r2SCAN predicts that Au3SbS3 [R3c, No. 161] has an elastic shear modulus of 14 GPa and a Young's modulus of 37 GPa.
r2SCAN gives NbSi [Pnma] an elastic shear modulus of 103 GPa and a Young's modulus of 262 GPa.
r2SCAN predicts that BiAlF6 [R-3] has an elastic shear modulus of 19 GPa and a Young's modulus of 53 GPa.
r2SCAN predicts that La3O3(O2)2 [Cm, No. 8] has an elastic shear modulus of 32 GPa and a Young's modulus of 86 GPa.